DFT results

monoclinic Ti4N4SO (Cm); GGA-PBE; bulk modulus B 68 GPa
triclinic ordered Ge0.5Sn0.25Si0.25O2 (P-1); rigid-ion Morse (force field); bulk modulus B 270 GPa
rhombohedral ordered InSe0.5S0.5 (R3m); MACE-MPA-0+D3(BJ) (machine-learned potential); bulk modulus B 27 GPa
CdMg4ZnSe6 (P3m1); LDA; bulk modulus B 54 GPa